At the HSE06 on r2SCAN geometries level, an O atom (bonded to 4 In; 3.82 Å from the defect) at an O vacancy (charge +2; the missing O was bonded to 3 In; nearest metals In at 2.2 Å, In at 2.2 Å, In at 2.8 Å, In at 3.3 Å and In at 3.6 Å) in amorphous ternary oxide containing indium and zinc in a mole ratio of 2 to 1 (remark: such values missed their lab check; a learned potential made the glass; includes a lasting rearrangement of the glass) shows a quadrupole coupling C_Q of ¹⁷O of 2.86 MHz.
According to RPBE + Boltzmann transport with electron-phonon scattering, BaPtSb (P-6m2, no. 187) (remark: the same calculation in r2SCAN missed its lab check; without dispersion, so weakly bound layers or chains may lie too far apart) has a phonon-limited resistivity at 295 K (along a) of 37.4 μΩ cm, a phonon-limited resistivity at 295 K (along c) of 383 μΩ cm, a phonon-limited resistivity at 295 K (from the conductivity's mean over directions) of 53.5 μΩ cm and an electron mean free path at 295 K, as ρλ over the phonon-limited resistivity of 2.99 nm.
At the DFT (r2SCAN) level, the fcc Ir(111) / Ti-terminated C49 TiSi2(010) junction (written bottom/top, 12:6 surface unit cells matched, mismatch strain up to 2.1%, each crystal twisted by 14° from the previous one (close-packed rows)) (remark: an idealized interface) shows a net Bader charge per area of the lower Ir of -6.4 e/nm² and a net Bader charge per area of the upper TiSi2 of 6.4 e/nm².
At the r2SCAN+rVV10 level, FE-phase ZrO2 (Pca21) with [Sr] = 6.25% of cation sites, compensating [V_O] = 3.12% of O sites and the dopants filling consecutive cation c-planes one by one (mechanically free, Zr30Sr2O62 cell, monodomain, long axis as 1, polarization as 3, sign of P taken from the fluorite reference) (remark: not checked against measurements; functionals disagree widely) shows a piezoelectric constant d33 of -1.6 pm/V and a piezoelectric constant d33,f of a clamped film (along c) of -3.71 pm/V.
According to CCSD(T)//ωB97X-D3(BJ), the gas-phase ion-pair dissociation e⁻ + SnOF → SnF⁺ + O⁻ + e⁻ (remark: not checked against measurements) has a thermochemical threshold energy at 0 K of 9.25 eV.
At the r2SCAN+rVV10//rev-vdW-DF2 level, Co(PF3)4 adsorbed on Co/Si-terminated CoSi(100) precovered with 12.8 Si per nm² (1.56 nm² cell) (remark: the same calculation in rev-vdW-DF2 missed its lab check on clean surfaces; the slab's lower magnetic state isn't used) shows a formation energy (against Co(s), HF(g), PH3(g) and H2(g)) of -9.57 eV.
At the PBE0-D3(BJ)//ωB97X-D3(BJ) level, the loss of OAc from GeCl3(OAc) to give GeCl3 in the gas phase (remark: not checked against measurements) shows a bond dissociation energy at 0 K of 3.50 eV.
According to rev-vdW-DF2, the reaction MoO2Cl2(g) + 2 NH3(g) → Mo(s) + N2(g) + 2 HCl(g) + 2 H2O(g) (remark: this method missed its lab check, putting depositions too far uphill) has an electronic reaction energy of 2.19 eV, a reaction free energy with each gas at 1 bar (200 °C) of 0.71 eV, a reaction free energy with each gas at 1 bar (300 °C) of 0.45 eV and a reaction free energy with each gas at 1 bar (400 °C) of 0.19 eV.
According to ωB97X-D3(BJ), the gas-phase oxidative addition IrCp(CO) + H2O → IrHCp(OH)(CO) has a Hirshfeld charge on the Ir in the product of 0.19 e.
According to harmonic transition-state theory on rev-vdW-DF2, the reaction SiF3N(CH3)2* → N(CH3)2* + SiF3* on Si-terminated tetragonal MoSi2(112) (remark: this method missed its lab check on barriers) has a log10 of the forward rate constant in s⁻¹ (200 °C) of 5.4, a log10 of the forward rate constant in s⁻¹ (300 °C) of 6.5, a log10 of the forward rate constant in s⁻¹ (400 °C) of 7.3, a log10 of the backward rate constant in s⁻¹ (300 °C, per site at unit coverages) of -0.3 and a log10 of the reaction probability per collision from the gas (300 °C) of -4.8.
At the r2SCAN+rVV10 level, a free-standing (111) slab of polar orthorhombic (Pca21) ZrO2 with 8 cation layers (polar axis along c, 4 H2O adsorbed on each surface per 46 Å² cell) (remark: not checked against measurements; some molecules are loosely bound and turn easily; sensitive to the arrangement of H) shows a vacuum level at the polarization's positive face minus that at its negative face of -4.23 eV and a change in ionisation energy from the bare film (from the bulk band edge, mean of both faces) of -0.69 eV.
At the DFT (PBEsol) level, Sb on W's site at the 1/2⟨111⟩ edge dislocation in W (Im-3m) (Burgers vector 1/2⟨111⟩, line along ⟨112⟩, glide plane (110), one defect per 7.7 Å of line) (remark: the same calculation in r2SCAN missed its lab check) shows a binding energy to the dislocation (positive if they attract) of 1.79 eV.